DFT results

r2SCAN+rVV10 run on Al_4 on single-layer WS2, minimum-energy configuration found, non-reacted with the surface (remark: this method missed its lab check) finished: binding energy per atom relative to isolated adatoms (positive = bound) = 0.96 eV, E_detach (one atom to an isolated adatom) = 1.79 eV, excess energy per atom relative to the bulk metal = 1.68 eV, average binding energy per atom of the supported cluster, free-atom reference (positive = bound) = 2.05 eV, energy to split into supported clusters of 2 and 2 atoms = 2.36 eV
r2SCAN+rVV10 run on Al3 cluster on Pt(111), minimum-energy configuration found, non-reacted with the surface (remark: this method missed its lab check; the program warned about an electronic state) finished: binding energy per atom relative to isolated adatoms (positive = bound) = -0.09 eV, E_detach (one atom to an isolated adatom) = -0.15 eV, excess energy per atom relative to the bulk metal = -1.45 eV, average binding energy per atom of the supported cluster, free-atom reference (positive = bound) = 5.19 eV
DFT-PBEsol run on Ti_6/ZrN(100) (clean surface), minimum-energy configuration found, non-reacted with the surface (remark: the same calculation in r2SCAN+rVV10 missed its lab check; the program warned about an electronic state; its magnetic state differs between methods) finished: binding energy per atom relative to isolated adatoms (positive = bound) = 1.21 eV, E_detach (one atom to an isolated adatom) = 1.64 eV, excess energy per atom relative to the bulk metal = 0.76 eV, average binding energy per atom of the supported cluster, free-atom reference (positive = bound) = 5.07 eV, energy to split into supported clusters of 4 and 2 atoms = 1.39 eV, energy to split into supported clusters of 3 and 3 atoms = 2.61 eV
r2SCAN+rVV10 run on 2-atom Ag cluster on α-cristobalite SiO2(101) with 4.9 F per 100 Å², minimum-energy configuration found, non-reacted with the surface (remark: this method missed its lab check) finished: binding energy per atom relative to isolated adatoms (positive = bound) = 0.89 eV, E_detach (one atom to an isolated adatom) = 1.77 eV, excess energy per atom relative to the bulk metal = 2.04 eV, average binding energy per atom of the supported cluster, free-atom reference (positive = bound) = 1.13 eV
r2SCAN+rVV10 run on Cu4 cluster on Ru(0001), minimum-energy configuration found, non-reacted with the surface (remark: this method missed its lab check; the program warned about an electronic state) finished: binding energy per atom relative to isolated adatoms (positive = bound) = 0.25 eV, E_detach (one atom to an isolated adatom) = 0.36 eV
RPBE run on Au4 cluster on Cu(111), minimum-energy configuration found, non-reacted with the surface (remark: the same calculation in r2SCAN+rVV10 missed its lab check; a larger cell may hold a lower, longer shape) finished: binding energy per atom relative to isolated adatoms (positive = bound) = 0.01 eV, E_detach (one atom to an isolated adatom) = -0.06 eV, excess energy per atom relative to the bulk metal = 0.00 eV, average binding energy per atom of the supported cluster, free-atom reference (positive = bound) = 2.46 eV, energy to split into supported clusters of 2 and 2 atoms = 0.13 eV
RPBE run on Ti4 cluster on Ir(111), minimum-energy configuration found, non-reacted with the surface (remark: the same calculation in r2SCAN+rVV10 missed its lab check) finished: binding energy per atom relative to isolated adatoms (positive = bound) = -0.38 eV, E_detach (one atom to an isolated adatom) = -0.67 eV, excess energy per atom relative to the bulk metal = -0.90 eV, average binding energy per atom of the supported cluster, free-atom reference (positive = bound) = 5.71 eV, energy to split into supported clusters of 2 and 2 atoms = -0.71 eV
r2SCAN+rVV10 run on Au_4 on single-layer MoS2, minimum-energy configuration found, non-reacted with the surface (remark: this method missed its lab check) finished: binding energy per atom relative to isolated adatoms (positive = bound) = 1.28 eV, E_detach (one atom to an isolated adatom) = 1.96 eV, excess energy per atom relative to the bulk metal = 1.49 eV, average binding energy per atom of the supported cluster, free-atom reference (positive = bound) = 2.33 eV, energy to split into supported clusters of 2 and 2 atoms = 1.30 eV
r2SCAN+rVV10 run on W_6 cluster on uncovered β-Si3N4(0001), minimum-energy configuration found, non-reacted with the surface (remark: this method missed its lab check; rests on an intact structure that is metastable against reacting with the surface; the surface is metastable, as it has a lower form) finished: binding energy per atom relative to isolated adatoms (positive = bound) = -0.19 eV, excess energy per atom relative to the bulk metal = 1.85 eV, average binding energy per atom of the supported cluster, free-atom reference (positive = bound) = 6.51 eV, energy to split into supported clusters of 4 and 2 atoms = -0.82 eV, energy to split into supported clusters of 3 and 3 atoms = -1.92 eV
rev-vdW-DF2 run on Cu_2/F:Si(100)-(2×1), each dimer atom singly F-capped, most stable structure found, including reactions with the surface (remark: the same calculation in r2SCAN+rVV10 missed its lab check; an atom lies within the surface; includes the cost of raising sunken adatoms to the surface; it reacts with the surface, and a lower structure may well be missing) finished: binding energy per atom relative to isolated adatoms (positive = bound) = 0.41 eV
r2SCAN+rVV10 run on 5-atom Ru cluster on the bare α-MoO3(010) surface, minimum-energy configuration found, non-reacted with the surface (remark: this method missed its lab check; may include a change of the surface itself) finished: binding energy per atom relative to isolated adatoms (positive = bound) = 0.67 eV, excess energy per atom relative to the bulk metal = 2.21 eV, average binding energy per atom of the supported cluster, free-atom reference (positive = bound) = 4.46 eV, energy to split into supported clusters of 3 and 2 atoms = 0.22 eV
DFT-PBEsol run on a 3-atom Ti cluster on Ti(0001), lowest form found, unreacted with the surface (remark: the same calculation in r2SCAN+rVV10 missed its lab check; the program warned about an electronic state; the slab's magnetism may be an artefact) finished: binding energy per atom relative to isolated adatoms (positive = bound) = 0.40 eV, excess energy per atom relative to the bulk metal = 0.33 eV, average binding energy per atom of the supported cluster, free-atom reference (positive = bound) = 5.49 eV